{"compound": "Si DB with Si_2O backbonding near the interface of HfO2/SiO2/Si(001)", "system": "0.5 Å into the Si from interface 4, the lower (001) face of Si against SiO2, total charge 0, reaction: Si• + H2 → Si-H + H", "method": "r²SCAN", "remark": "one path at one site in one model; the same calculation in HSE06 missed its lab check", "reaction energy referenced to isolated reactants, with the products fully separated [eV]": 1.02}
{"compound": "a Ga dangling bond (backed by three As) near the interface of Al2O3 on In0.5Ga0.5As(110)", "system": "0.8 Å into the In0.5Ga0.5As from interface 2, the lower (110) face of In0.5Ga0.5As against Al2O3, total charge 0, reaction: Ga• + HF → Ga-F + H", "method": "r2SCAN+rVV10", "remark": "one path at one site in one model; not checked against measurements", "reaction energy referenced to isolated reactants, with the products fully separated [eV]": 0.49}
{"compound": "Si4O5N2 on Si(001)", "system": "Si dangling bond (backed by three Si, a centre of the Pb family) near the interface, 0.9 Å into the Si from interface 1, total charge 0, reaction: Si• + HF → Si-F + H", "method": "HSE06", "remark": "one path at one site in one model; an end point may not be fully relaxed; not checked against measurements", "reaction energy referenced to isolated reactants, with the products fully separated [eV]": 0.83}
{"compound": "dangling bond of Ge3≡Ge• type near the Ge(001)/GeO2 interface", "system": "1.5 Å into the Ge from interface 2, total charge 0, reaction: Ge• + H2 → Ge-H + H", "method": "HSE06", "remark": "one path at one site in one model; not checked against measurements", "reaction energy referenced to isolated reactants, with the products fully separated [eV]": 1.72}
{"compound": "N dangling bond (backed by three Al) near the interface of Al2O3 on Al0.25Ga0.75N(0001)", "system": "1.1 Å into the Al0.25Ga0.75N from interface 2, the N face, (000-1), of Al0.25Ga0.75N against Al2O3, total charge 0, reaction: N• + H2 → N-H + H", "method": "HSE06", "remark": "one path at one site in one model; not checked against measurements", "reaction energy referenced to isolated reactants, with the products fully separated [eV]": -0.29}
{"compound": "Si dangling bond with two Si and one O back bonds near the Si(001)/SiO2 interface", "system": "1.2 Å into the Si from interface 1, total charge 0, reaction: Si• + HF → Si-F + H", "method": "RPBE", "remark": "one path at one site in one model; not checked against measurements", "reaction energy referenced to isolated reactants, with the products fully separated [eV]": 0.00}
{"compound": "N dangling bond bonded to two Si, close to the interface of Si3N4 on polar GaN faces", "system": "1.8 Å into the amorphous Si3N4 from interface 2, the N face, (000-1), of GaN against Si3N4, total charge 0, reaction: N• + H2 → N-H + H", "method": "LC-ωPBE", "remark": "one path at one site in one model; an end point may not be fully relaxed; not checked against measurements", "reaction energy referenced to isolated reactants, with the products fully separated [eV]": -0.34}
{"compound": "Si dangling bond backed by two Si and one Ge near the SiO2/Si0.75Ge0.25(110) interface, with the Si0.75Ge0.25 strained to Si", "system": "0.8 Å into the Si0.75Ge0.25 from interface 2, total charge 0, reaction: Si• + HF → Si-F + H", "method": "r2SCAN+rVV10", "remark": "one path at one site in one model; not checked against measurements", "reaction energy referenced to isolated reactants, with the products fully separated [eV]": 0.41}
{"compound": "a Si dangling bond (backed by two C and one O) near the interface of SiO2 on 3C-SiC(001)", "system": "0.8 Å into the 3C-SiC from interface 1, total charge 0, reaction: Si• + HF → Si-F + H", "method": "LC-ωPBE", "remark": "one path at one site in one model; not checked against measurements", "reaction energy referenced to isolated reactants, with the products fully separated [eV]": 0.36}
{"compound": "a Ge dangling bond (backed by two Ge and one O) near the interface of Al2O3 on Ge(001)", "system": "0.9 Å into the Ge from interface 1, the upper (001) face of Ge against Al2O3, total charge 0, reaction: Ge• + H2 → Ge-H + H", "method": "r2SCAN+rVV10", "remark": "one path at one site in one model; not checked against measurements", "reaction energy referenced to isolated reactants, with the products fully separated [eV]": 1.51}
{"compound": "N dangling bond bonded to two Si, close to the interface of Si3N4 on polar Al0.25Ga0.75N faces", "system": "5.5 Å into the amorphous Si3N4 from interface 1, the metal face, (0001), of Al0.25Ga0.75N against Si3N4, total charge 0, reaction: N• + H2 → N-H + H", "method": "r2SCAN+rVV10", "remark": "one path at one site in one model; not checked against measurements", "reaction energy referenced to isolated reactants, with the products fully separated [eV]": -0.01}
{"compound": "Si dangling bond with two Si and one O back bonds near the Si(001)/Al2O3 interface", "system": "0.6 Å into the Si from interface 2, the lower (001) face of Si against Al2O3, total charge 0, reaction: Si• + HF → Si-F + H", "method": "r²SCAN", "remark": "one path at one site in one model; an end point may not be fully relaxed; not checked against measurements", "reaction energy referenced to isolated reactants, with the products fully separated [eV]": -0.20}
{"compound": "O3≡Si• dangling bond near the SiO2/Si0.5Ge0.5(001) interface, with the Si0.5Ge0.5 pseudomorphically strained to Si", "system": "3.6 Å into the amorphous SiO2 from interface 2, total charge 0, reaction: Si• + HF → Si-F + H", "method": "r2SCAN+rVV10", "remark": "one path at one site in one model; not checked against measurements", "reaction energy referenced to isolated reactants, with the products fully separated [eV]": -1.10}
{"compound": "Si DB with Si_2O backbonding near the interface of Hf0.5Zr0.5O2/SiO2/Si(001)", "system": "0.6 Å into the Si from interface 1, the upper (001) face of Si against SiO2, total charge 0, reaction: Si• + H2 → Si-H + H", "method": "r²SCAN", "remark": "one path at one site in one model; the same calculation in HSE06 missed its lab check", "reaction energy referenced to isolated reactants, with the products fully separated [eV]": 1.12}
{"compound": "unsaturated Si bond (backing atoms Ge, Ge, O) in the vicinity of the boundary between HfO2/SiO2 and Si0.75Ge0.25(001) constrained to the Si in-plane lattice parameter", "system": "0.4 Å into the Si0.75Ge0.25 from interface 4, the lower (001) face of Si0.75Ge0.25 against SiO2, total charge 0, reaction: Si• + HCl → Si-Cl + H", "method": "RPBE", "remark": "one path at one site in one model; not checked against measurements", "reaction energy referenced to isolated reactants, with the products fully separated [eV]": 0.60}
{"compound": "Si dangling bond with two Si and one O back bonds near the Si(001)/HfO2 interface", "system": "0.4 Å into the Si from interface 1, the upper (001) face of Si against HfO2, total charge 0, reaction: Si• + HF → Si-F + H", "method": "HSE06", "remark": "one path at one site in one model; an end point may not be fully relaxed; not checked against measurements", "reaction energy referenced to isolated reactants, with the products fully separated [eV]": -0.15}